Relaxed structures from a DFT study of B on C's site next to Be on Si's site in SiC (P63mc)

They can include metastable forms and reference structures, such as a clean host or a free molecule. Learned potentials proposed many of the starting structures, and made any amorphous part.

A periodic cell (BBeC199Si199, charge -1), relaxed in r2SCAN:
400
Lattice="15.3893 0 0 -7.6947 13.3275 0 0 0 20.1545" pbc="T T T"
Si 3.075 0.007 0.004
Si 6.156 0.003 0.001
Si 9.232 0.003 0.001
Si 12.313 0.007 0.004
Si -1.534 2.664 0.028
Si 1.533 2.664 0.028
Si 4.612 2.669 0.004
Si 7.694 2.669 0.001
Si 10.776 2.669 0.004
Si -0.001 5.323 0.002
Si 3.078 5.327 0
Si 6.155 5.333 0.001
Si 9.233 5.333 0.001
Si 12.311 5.327 0
Si -4.617 7.998 0.001
Si -1.539 7.994 0.001
Si 1.538 7.994 0.001
Si 4.616 7.998 0.001
Si 7.694 8.003 0.003
Si -6.156 10.671 0.002
Si -3.078 10.664 0.003
Si -0.001 10.662 0.002
Si 3.077 10.664 0.003
Si 6.155 10.671 0.002
B 7.694 13.134 1.821
C 3.126 0.004 1.893
C 6.168 0 1.89
C 9.22 0 1.89
C 12.262 0.004 1.893
C 1.544 2.651 1.886
C 4.622 2.664 1.892
C 7.694 2.667 1.89
C 10.767 2.664 1.892
C 13.844 2.651 1.886
C -0.001 5.323 1.889
C 3.08 5.33 1.888
C 6.156 5.334 1.89
C 9.232 5.334 1.89
C 12.309 5.33 1.888
C -4.614 7.992 1.889
C -1.537 7.992 1.89
C 1.536 7.992 1.89
C 4.613 7.992 1.889
C 7.694 8.003 1.893
C -6.145 10.648 1.892
C 6.144 10.648 1.892
C -3.072 10.661 1.892
C -0.001 10.66 1.891
C 3.07 10.661 1.892
Si 3.057 1.785 2.519
Si 6.155 1.779 2.519
Si 9.233 1.779 2.519
Si 12.331 1.785 2.519
Si -1.539 4.412 2.511
Si 1.538 4.412 2.511
Si 4.616 4.438 2.517
Si 7.694 4.443 2.519
Si 10.772 4.438 2.517
Si -3.074 7.1 2.52
Si -0.001 7.095 2.518
Si 3.073 7.1 2.52
Si 6.155 7.109 2.52
Si 9.233 7.109 2.52
Si -4.607 9.766 2.524
Si -1.537 9.768 2.52
Si 1.536 9.768 2.52
Si 4.606 9.766 2.524
Si 7.694 9.784 2.527
Si -3.057 12.444 2.522
Si -0.001 12.439 2.52
Si 3.056 12.444 2.522
Si -6.071 12.439 2.571
Si 6.07 12.439 2.57
Be -0.001 2.135 2.65
C -0.001 1.776 4.415
C 3.081 1.772 4.421
C 6.157 1.776 4.417
C 9.232 1.776 4.417
C 12.307 1.772 4.421
C -1.541 4.435 4.413
C 1.54 4.435 4.413
C 4.617 4.441 4.415
C 7.694 4.443 4.416
C 10.771 4.441 4.415
C -3.077 7.103 4.416
C -0.001 7.102 4.415
C 3.076 7.103 4.416
C 6.155 7.108 4.417
C 9.233 7.108 4.417
C -4.613 9.769 4.419
C -1.538 9.769 4.417
C 1.537 9.769 4.417
C 4.612 9.769 4.419
C 7.694 9.779 4.423
C -3.07 12.436 4.42
C -0.001 12.436 4.418
C 3.069 12.436 4.42
C -6.13 12.431 4.454
C 6.129 12.431 4.454
Si -0.001 0.022 5.008
Si 6.158 0 5.04
Si 9.231 0 5.04
Si -1.522 2.643 5.025
Si 1.521 2.643 5.025
Si 4.612 2.662 5.036
Si 7.694 2.664 5.037
Si 10.776 2.662 5.036
Si -3.073 5.322 5.034
Si -0.001 5.318 5.031
Si 3.072 5.322 5.034
Si 6.154 5.33 5.037
Si 9.234 5.33 5.037
Si -4.614 7.993 5.039
Si -1.538 7.99 5.037
Si 1.537 7.99 5.037
Si 4.613 7.993 5.039
Si 7.694 7.999 5.039
Si -3.075 10.66 5.039
Si -0.001 10.659 5.038
Si 3.074 10.66 5.039
Si 3.088 0.002 5.053
Si 12.3 0.002 5.053
Si -6.15 10.662 5.05
Si 6.149 10.662 5.05
C 3.084 0.001 6.94
C 6.157 0 6.932
C 9.231 0 6.932
C 12.304 0.001 6.94
C 1.543 2.664 6.931
C 4.618 2.665 6.93
C 7.694 2.666 6.929
C 10.77 2.665 6.93
C 13.846 2.664 6.931
C -0.001 5.327 6.926
C 3.078 5.328 6.927
C 6.155 5.33 6.928
C 9.233 5.33 6.928
C 12.311 5.328 6.927
C -4.617 7.994 6.93
C -1.539 7.994 6.928
C 1.538 7.994 6.928
C 4.616 7.994 6.93
C 7.694 7.995 6.93
C -3.077 10.66 6.93
C -0.001 10.66 6.929
C 3.076 10.66 6.93
C 6.153 10.656 6.938
C 9.235 10.656 6.938
C 7.694 13.323 6.923
Si 1.535 0.888 7.554
Si 4.618 0.89 7.563
Si 7.694 0.889 7.559
Si 10.77 0.89 7.563
Si 13.853 0.888 7.554
Si -0.001 3.547 7.553
Si 3.075 3.55 7.556
Si 6.155 3.553 7.557
Si 9.234 3.553 7.557
Si 12.313 3.55 7.556
Si -1.538 6.215 7.555
Si 1.537 6.215 7.555
Si 4.615 6.217 7.557
Si 7.694 6.218 7.557
Si 10.774 6.217 7.557
Si -3.077 8.883 7.558
Si -0.001 8.882 7.557
Si 3.076 8.883 7.558
Si 6.155 8.882 7.561
Si 9.234 8.882 7.561
Si -4.616 11.55 7.561
Si -1.539 11.55 7.559
Si 1.538 11.55 7.559
Si 4.615 11.55 7.561
Si 7.694 11.553 7.556
C 1.538 0.887 9.455
C 4.618 0.889 9.458
C 7.694 0.889 9.456
C 10.77 0.889 9.458
C 13.85 0.887 9.455
C -0.001 3.553 9.453
C 3.079 3.554 9.455
C 6.156 3.554 9.455
C 9.232 3.554 9.455
C 12.309 3.554 9.455
C -1.54 6.218 9.453
C 1.539 6.218 9.453
C 4.616 6.219 9.454
C 7.694 6.219 9.455
C 10.772 6.219 9.454
C -3.078 8.884 9.455
C -0.001 8.884 9.454
C 3.077 8.884 9.455
C 6.155 8.883 9.457
C 9.233 8.883 9.457
C -4.616 11.549 9.457
C 4.615 11.549 9.457
C 7.694 11.549 9.456
C -1.539 11.55 9.455
C 1.538 11.55 9.455
Si -0.001 0 10.075
Si 3.077 0.001 10.076
Si 6.156 0 10.078
Si 9.233 0.001 10.078
Si 12.311 0.001 10.076
Si -1.539 2.665 10.074
Si 1.538 2.665 10.074
Si 4.617 2.667 10.077
Si 7.694 2.666 10.077
Si 10.772 2.667 10.077
Si -3.079 5.33 10.076
Si -0.001 5.329 10.074
Si 3.077 5.33 10.076
Si 6.155 5.331 10.077
Si 9.233 5.331 10.077
Si -4.617 7.995 10.077
Si -1.539 7.995 10.076
Si 1.538 7.995 10.076
Si 4.616 7.995 10.077
Si 7.694 7.995 10.078
Si -6.157 10.661 10.077
Si -3.078 10.661 10.077
Si -0.001 10.661 10.077
Si 3.077 10.661 10.077
Si 6.156 10.661 10.077
C -0.001 0 11.965
C 3.078 0 11.966
C 6.156 0 11.967
C 9.232 0 11.967
C 12.31 0 11.966
C -1.54 2.666 11.964
C 1.539 2.666 11.964
C 4.617 2.667 11.967
C 7.694 2.666 11.967
C 10.771 2.667 11.967
C -3.079 5.332 11.965
C -0.001 5.332 11.964
C 3.078 5.332 11.965
C 6.155 5.332 11.967
C 9.233 5.332 11.967
C -4.617 7.996 11.967
C -1.539 7.997 11.966
C 1.538 7.997 11.966
C 4.616 7.996 11.967
C 7.694 7.996 11.968
C -6.156 10.662 11.966
C -3.078 10.662 11.966
C -0.001 10.662 11.967
C 3.076 10.662 11.966
C 6.155 10.662 11.966
Si -0.001 1.778 12.594
Si 3.077 1.778 12.595
Si 6.155 1.778 12.597
Si 9.233 1.778 12.597
Si 12.311 1.778 12.595
Si -1.539 4.444 12.594
Si 1.538 4.444 12.594
Si 4.616 4.443 12.597
Si 7.694 4.443 12.597
Si 10.772 4.443 12.597
Si -3.078 7.108 12.597
Si -0.001 7.108 12.596
Si 3.077 7.108 12.597
Si 6.155 7.109 12.598
Si 9.233 7.109 12.598
Si -4.617 9.774 12.596
Si -1.539 9.773 12.597
Si 1.538 9.773 12.597
Si 4.616 9.774 12.596
Si 7.694 9.774 12.597
Si -6.156 12.44 12.595
Si -3.078 12.439 12.596
Si -0.001 12.439 12.598
Si 3.077 12.439 12.596
Si 6.155 12.44 12.595
C -0.001 1.78 14.487
C 3.078 1.779 14.489
C 6.156 1.778 14.492
C 9.233 1.778 14.492
C 12.31 1.779 14.489
C -1.54 4.447 14.488
C 1.539 4.447 14.488
C 4.616 4.444 14.492
C 7.694 4.444 14.493
C 10.772 4.444 14.492
C -3.078 7.11 14.492
C -0.001 7.11 14.492
C 3.077 7.11 14.492
C 6.155 7.11 14.493
C 9.233 7.11 14.493
C -4.616 9.774 14.491
C -1.539 9.774 14.493
C 1.538 9.774 14.493
C 4.615 9.774 14.491
C 7.694 9.775 14.491
C -6.156 12.441 14.489
C -3.076 12.439 14.489
C -0.001 12.439 14.493
C 3.075 12.439 14.489
C 6.155 12.441 14.489
Si -0.001 0.003 15.112
Si 3.08 0.001 15.111
Si 6.155 0.001 15.116
Si 9.233 0.001 15.116
Si 12.309 0.001 15.111
Si -1.539 2.67 15.111
Si 1.538 2.67 15.111
Si 4.616 2.667 15.116
Si 7.694 2.667 15.117
Si 10.772 2.667 15.116
Si -3.078 5.333 15.116
Si -0.001 5.332 15.116
Si 3.077 5.333 15.116
Si 6.155 5.332 15.117
Si 9.233 5.332 15.117
Si -4.617 7.998 15.117
Si -1.539 7.997 15.117
Si 1.538 7.997 15.117
Si 4.616 7.998 15.117
Si 7.694 7.999 15.117
Si -6.155 10.664 15.112
Si -3.078 10.663 15.116
Si -0.001 10.663 15.117
Si 3.077 10.663 15.116
Si 6.154 10.664 15.112
C -0.001 0.006 16.997
C 3.083 0.001 16.995
C 6.156 0.001 17.004
C 9.232 0.001 17.004
C 12.306 0.001 16.995
C -1.54 2.674 16.992
C 1.539 2.674 16.992
C 4.617 2.667 17.003
C 7.694 2.668 17.005
C 10.771 2.667 17.003
C -3.079 5.334 17.003
C -0.001 5.333 17.003
C 3.078 5.334 17.003
C 6.156 5.333 17.005
C 9.233 5.333 17.005
C -4.617 7.999 17.005
C -1.539 7.998 17.005
C 1.538 7.998 17.005
C 4.616 7.999 17.005
C 7.694 8 17.005
C -6.153 10.664 16.998
C -3.078 10.664 17.005
C -0.001 10.663 17.006
C 3.077 10.664 17.005
C 6.152 10.664 16.998
Si 1.549 0.9 17.619
Si 4.617 0.891 17.636
Si 7.694 0.891 17.636
Si 10.771 0.891 17.636
Si 13.84 0.9 17.619
Si -0.001 3.554 17.639
Si 3.077 3.556 17.638
Si 6.154 3.556 17.637
Si 9.234 3.556 17.637
Si 12.312 3.556 17.638
Si -1.539 6.22 17.637
Si 1.538 6.22 17.638
Si 4.616 6.221 17.637
Si 7.694 6.222 17.638
Si 10.773 6.221 17.637
Si -3.078 8.887 17.637
Si -0.001 8.886 17.638
Si 3.077 8.887 17.637
Si 6.155 8.889 17.637
Si 9.233 8.889 17.637
Si -4.617 11.555 17.635
Si -1.539 11.552 17.637
Si 1.538 11.552 17.637
Si 4.616 11.555 17.635
Si 7.694 11.551 17.621
C 1.559 0.906 19.494
C 4.619 0.89 19.53
C 7.694 0.891 19.53
C 10.769 0.89 19.53
C 13.83 0.906 19.494
C -0.001 3.553 19.528
C 3.078 3.556 19.526
C 6.156 3.557 19.531
C 9.233 3.557 19.531
C 12.31 3.556 19.526
C -1.539 6.219 19.531
C 1.538 6.219 19.531
C 4.617 6.222 19.53
C 7.694 6.224 19.532
C 10.771 6.222 19.53
C -3.078 8.887 19.532
C -0.001 8.885 19.532
C 3.076 8.887 19.532
C 6.154 8.89 19.532
C 9.234 8.89 19.532
C 7.694 11.542 19.509
C -4.616 11.555 19.531
C -1.539 11.552 19.532
C 1.538 11.552 19.532
C 4.615 11.555 19.531
Si -0.001 0.038 20.069

A periodic cell (BBeC199Si199, charge -2, net moment 1 μB), relaxed in r2SCAN:
400
Lattice="15.3893 0 0 -7.6947 13.3275 0 0 0 20.1545" pbc="T T T"
Si 3.069 0.009 0.009
Si 6.154 0.004 0.003
Si 9.234 0.004 0.003
Si 12.319 0.009 0.009
Si -1.534 2.659 0.04
Si 1.533 2.66 0.04
Si 4.611 2.668 0.006
Si 7.694 2.668 0.002
Si 10.778 2.668 0.006
Si 0 5.32 0.007
Si 3.077 5.326 0.005
Si 6.155 5.333 0.002
Si 9.234 5.333 0.002
Si 12.311 5.326 0.005
Si -4.618 7.998 0.003
Si -1.54 7.993 0.003
Si 1.539 7.993 0.003
Si 4.617 7.998 0.003
Si 7.694 8.003 0.003
Si -6.162 10.674 0.009
Si -3.082 10.666 0.004
Si -0.001 10.663 0.003
Si 3.081 10.666 0.004
Si 6.161 10.674 0.009
C 3.119 0.002 1.893
C 6.167 0 1.89
C 9.222 0 1.89
C 12.269 0.002 1.893
C 1.556 2.672 1.886
C 4.623 2.664 1.892
C 7.694 2.667 1.89
C 10.765 2.664 1.892
C 13.833 2.672 1.887
C -3.08 5.336 1.891
C -0.001 5.326 1.89
C 3.079 5.337 1.891
C 6.156 5.333 1.89
C 9.232 5.333 1.89
C -4.613 7.992 1.891
C -1.538 7.994 1.891
C 1.537 7.994 1.891
C 4.611 7.992 1.891
C 7.694 8.001 1.892
C -6.14 10.647 1.895
C 6.139 10.647 1.895
C -3.073 10.661 1.892
C -0.001 10.66 1.891
C 3.071 10.661 1.892
B 7.694 13.295 1.883
Si 3.046 1.786 2.512
Si 6.153 1.779 2.517
Si 9.236 1.779 2.517
Si 12.342 1.786 2.512
Si -1.538 4.404 2.508
Si 1.537 4.404 2.508
Si 4.612 4.439 2.515
Si 7.694 4.443 2.517
Si 10.776 4.439 2.515
Si -3.077 7.101 2.518
Si -0.001 7.093 2.517
Si 3.076 7.101 2.518
Si 6.155 7.111 2.518
Si 9.233 7.111 2.518
Si -4.615 9.769 2.52
Si -1.539 9.77 2.519
Si 1.538 9.77 2.519
Si 4.614 9.769 2.52
Si 7.694 9.79 2.52
Si -3.068 12.446 2.519
Si -0.001 12.44 2.519
Si 3.067 12.446 2.519
Si -6.121 12.452 2.543
Si 6.12 12.452 2.543
Be 0 1.969 2.59
C -0.001 1.781 4.435
C 3.078 1.774 4.418
C 6.156 1.776 4.417
C 9.232 1.776 4.417
C 12.31 1.774 4.419
C -1.541 4.438 4.414
C 1.54 4.438 4.414
C 4.617 4.441 4.415
C 7.694 4.443 4.415
C 10.772 4.441 4.415
C -3.078 7.105 4.417
C -0.001 7.104 4.415
C 3.077 7.105 4.417
C 6.155 7.108 4.416
C 9.233 7.108 4.416
C -4.614 9.769 4.419
C -1.538 9.77 4.417
C 1.537 9.77 4.417
C 4.613 9.769 4.419
C 7.694 9.778 4.421
C -6.133 12.429 4.448
C -3.071 12.437 4.419
C -0.001 12.437 4.418
C 3.07 12.437 4.419
C 6.132 12.429 4.448
Si -0.001 0.027 4.998
Si 3.079 0.001 5.042
Si 6.155 0 5.037
Si 9.233 0 5.037
Si 12.309 0.001 5.042
Si -1.512 2.644 5.019
Si 1.511 2.644 5.019
Si 4.607 2.66 5.032
Si 7.694 2.664 5.035
Si 10.781 2.66 5.032
Si -3.07 5.322 5.032
Si -0.001 5.317 5.027
Si 3.069 5.322 5.032
Si 6.153 5.33 5.034
Si 9.235 5.33 5.034
Si -4.615 7.995 5.036
Si -1.538 7.991 5.034
Si 1.537 7.991 5.034
Si 4.613 7.995 5.036
Si 7.694 8.002 5.035
Si -6.151 10.668 5.043
Si -3.078 10.662 5.035
Si -0.001 10.66 5.036
Si 3.077 10.662 5.035
Si 6.15 10.668 5.043
C 3.083 0.001 6.937
C 6.156 0 6.931
C 9.232 0 6.931
C 12.305 0.001 6.937
C 1.545 2.667 6.933
C 4.618 2.666 6.929
C 7.694 2.666 6.929
C 10.77 2.666 6.929
C 13.844 2.667 6.933
C -0.001 5.328 6.926
C 3.078 5.329 6.928
C 6.155 5.331 6.928
C 9.233 5.331 6.928
C 12.31 5.329 6.928
C -1.539 7.994 6.928
C 1.538 7.995 6.928
C 4.616 7.994 6.93
C 7.694 7.995 6.929
C 10.772 7.994 6.93
C -3.078 10.661 6.93
C -0.001 10.661 6.929
C 3.077 10.661 6.93
C 6.154 10.656 6.937
C 9.234 10.656 6.937
C 7.694 13.321 6.925
Si 1.533 0.889 7.55
Si 4.615 0.89 7.559
Si 7.694 0.889 7.557
Si 10.773 0.89 7.559
Si 13.855 0.889 7.55
Si -0.001 3.546 7.55
Si 3.074 3.55 7.555
Si 12.314 3.55 7.555
Si 6.154 3.553 7.555
Si 9.234 3.553 7.555
Si -1.538 6.214 7.553
Si 1.537 6.214 7.553
Si 4.614 6.217 7.555
Si 7.694 6.219 7.555
Si 10.774 6.217 7.555
Si -3.078 8.884 7.555
Si -0.001 8.883 7.555
Si 3.077 8.884 7.555
Si 6.155 8.884 7.559
Si 9.233 8.884 7.559
Si -4.619 11.552 7.557
Si -1.54 11.551 7.556
Si 1.539 11.551 7.556
Si 4.617 11.552 7.557
Si 7.694 11.555 7.554
C 1.539 0.888 9.455
C 4.618 0.89 9.457
C 7.694 0.889 9.455
C 10.77 0.89 9.457
C 13.85 0.888 9.455
C -0.001 3.554 9.454
C 3.08 3.555 9.456
C 6.156 3.555 9.454
C 9.232 3.554 9.454
C 12.308 3.555 9.456
C -1.54 6.219 9.453
C 1.539 6.219 9.453
C 4.616 6.219 9.454
C 7.694 6.219 9.454
C 10.772 6.219 9.454
C -3.078 8.884 9.454
C -0.001 8.885 9.454
C 3.077 8.884 9.454
C 6.155 8.883 9.457
C 9.233 8.883 9.457
C -4.617 11.55 9.456
C 4.616 11.55 9.456
C 7.694 11.548 9.456
C -1.539 11.551 9.455
C 1.538 11.551 9.455
Si -0.001 0 10.073
Si 3.076 0.001 10.075
Si 6.155 0.001 10.076
Si 9.233 0.001 10.076
Si 12.312 0.001 10.075
Si -1.539 2.665 10.073
Si 1.538 2.665 10.073
Si 4.616 2.667 10.077
Si 7.694 2.666 10.076
Si 10.772 2.667 10.077
Si -3.079 5.33 10.075
Si -0.001 5.329 10.073
Si 3.078 5.33 10.075
Si 6.155 5.331 10.075
Si 9.233 5.331 10.075
Si -4.617 7.995 10.076
Si -1.54 7.995 10.075
Si 1.538 7.995 10.075
Si 4.616 7.995 10.076
Si 7.694 7.996 10.077
Si -3.079 10.662 10.076
Si -0.001 10.662 10.076
Si 3.078 10.662 10.076
Si 6.156 10.662 10.076
Si 9.232 10.662 10.076
C -0.001 0 11.965
C 3.078 0 11.966
C 6.156 0 11.966
C 9.232 0 11.966
C 12.31 0 11.966
C -1.54 2.666 11.965
C 1.539 2.666 11.965
C 4.617 2.666 11.967
C 7.694 2.666 11.966
C 10.771 2.666 11.967
C -3.079 5.332 11.966
C -0.001 5.332 11.964
C 3.078 5.332 11.966
C 6.155 5.332 11.966
C 9.233 5.332 11.966
C -4.617 7.996 11.966
C -1.539 7.997 11.966
C 1.538 7.997 11.966
C 4.616 7.996 11.966
C 7.694 7.996 11.967
C -6.156 10.662 11.966
C -3.078 10.662 11.966
C -0.001 10.662 11.966
C 3.076 10.662 11.966
C 6.155 10.662 11.966
Si -0.001 1.778 12.595
Si 3.077 1.778 12.596
Si 6.155 1.778 12.598
Si 9.233 1.778 12.598
Si 12.311 1.778 12.596
Si -1.539 4.443 12.596
Si 1.538 4.443 12.596
Si 4.616 4.443 12.598
Si 7.694 4.443 12.598
Si 10.772 4.443 12.598
Si -3.078 7.108 12.598
Si -0.001 7.108 12.597
Si 3.077 7.108 12.598
Si 6.155 7.109 12.598
Si 9.233 7.109 12.598
Si -4.617 9.774 12.597
Si -1.539 9.774 12.597
Si 1.538 9.774 12.597
Si 4.616 9.774 12.597
Si 7.694 9.774 12.597
Si -6.157 12.44 12.596
Si -3.078 12.439 12.596
Si -0.001 12.439 12.598
Si 3.077 12.439 12.596
Si 6.155 12.44 12.596
C -0.001 1.779 14.488
C 3.078 1.778 14.49
C 6.156 1.778 14.492
C 9.233 1.778 14.492
C 12.311 1.778 14.49
C -1.539 4.446 14.489
C 1.538 4.446 14.489
C 4.616 4.444 14.492
C 7.694 4.444 14.493
C 10.772 4.444 14.492
C -3.078 7.11 14.492
C -0.001 7.109 14.492
C 3.077 7.11 14.492
C 6.155 7.109 14.493
C 9.233 7.109 14.493
C -4.616 9.774 14.49
C -1.539 9.774 14.493
C 1.538 9.774 14.493
C 4.615 9.774 14.49
C 7.694 9.775 14.491
C -6.156 12.44 14.489
C -3.077 12.439 14.49
C 0 12.439 14.492
C 3.076 12.439 14.49
C 6.155 12.44 14.489
Si -0.001 0.003 15.117
Si 3.078 0.001 15.115
Si 6.155 0.001 15.118
Si 9.233 0.001 15.118
Si 12.31 0.001 15.115
Si -1.539 2.669 15.116
Si 1.537 2.669 15.116
Si 4.615 2.666 15.118
Si 7.694 2.666 15.118
Si 10.773 2.666 15.118
Si -3.077 5.332 15.118
Si -0.001 5.331 15.119
Si 3.076 5.332 15.118
Si 6.155 5.332 15.118
Si 9.233 5.332 15.118
Si -4.617 7.998 15.118
Si -1.539 7.997 15.119
Si 1.538 7.997 15.119
Si 4.616 7.998 15.118
Si 7.694 7.999 15.119
Si -6.155 10.664 15.116
Si -3.078 10.663 15.118
Si -0.001 10.663 15.118
Si 3.077 10.663 15.118
Si 6.154 10.664 15.116
C -0.001 0.004 16.997
C 3.081 0 16.996
C 6.156 0.001 17.004
C 9.232 0.001 17.004
C 12.307 0 16.996
C -1.54 2.672 16.994
C 1.539 2.672 16.994
C 4.617 2.667 17.002
C 7.694 2.667 17.004
C 10.771 2.667 17.002
C -3.079 5.334 17.003
C -0.001 5.332 17.004
C 3.078 5.334 17.003
C 6.155 5.333 17.005
C 9.233 5.333 17.005
C -4.617 7.999 17.005
C -1.539 7.998 17.005
C 1.538 7.998 17.005
C 4.616 7.999 17.005
C 7.694 7.999 17.005
C -6.154 10.663 16.998
C -3.078 10.663 17.005
C -0.001 10.663 17.006
C 3.077 10.664 17.005
C 6.152 10.663 16.998
Si 1.544 0.897 17.632
Si 4.615 0.89 17.64
Si 7.694 0.89 17.638
Si 10.774 0.89 17.64
Si 13.844 0.897 17.632
Si -0.001 3.551 17.646
Si 3.075 3.555 17.642
Si 6.154 3.555 17.639
Si 9.235 3.555 17.639
Si 12.313 3.555 17.642
Si -1.539 6.219 17.64
Si 1.538 6.219 17.64
Si 4.615 6.221 17.639
Si 7.694 6.223 17.639
Si 10.773 6.221 17.639
Si -3.078 8.887 17.639
Si -0.001 8.885 17.639
Si 3.077 8.887 17.639
Si 6.155 8.89 17.64
Si 9.233 8.89 17.64
Si -4.619 11.555 17.639
Si -1.54 11.552 17.639
Si 1.539 11.552 17.639
Si 4.618 11.555 17.639
Si 7.694 11.552 17.633
C 1.555 0.903 19.499
C 4.619 0.89 19.53
C 7.694 0.891 19.53
C 10.769 0.89 19.53
C 13.833 0.903 19.499
C -0.001 3.552 19.531
C 3.079 3.557 19.525
C 6.156 3.556 19.531
C 9.232 3.556 19.531
C 12.31 3.557 19.525
C -1.539 6.22 19.531
C 1.538 6.22 19.531
C 4.617 6.222 19.531
C 7.694 6.223 19.532
C 10.772 6.222 19.53
C -3.078 8.887 19.532
C -0.001 8.885 19.532
C 3.077 8.887 19.532
C 6.154 8.889 19.532
C 9.234 8.889 19.532
C 7.694 11.544 19.509
C -4.617 11.554 19.532
C -1.539 11.552 19.532
C 1.538 11.552 19.532
C 4.616 11.554 19.532
Si -0.001 0.028 20.133
